Calculated properties

Crystal  Space group  Method  L*  a* (CIELAB colour)  CIELAB b*  Colour coordinate C* (CIELAB)
Ba$_2$RhZnN  P4/mmm  r2SCAN+rVV10  77  -4  1  4
Ni5AlSi  P4/mmm  r2SCAN meta-GGA  84  0.00  7  7